Calculated properties

DFT-HSE06 gives C at the Si site with added H near the interface between SiO2 and 4H-SiC(11-20) (4H-SiC side, 0.9 Å from interface no. 1) (remark: one site in one model; this method missed its lab check) an ε(+1/-1) − E_VBM, 4H-SiC of 1.75 eV.